Computed values

Cs2NaInH6 (Fm-3m) | HSE06 | computed band gap: 2.21 eV
K5CuSb2 (R-3m), start: r²SCAN | GW (G₀W₀@r2SCAN) | computed band gap: 1.85 eV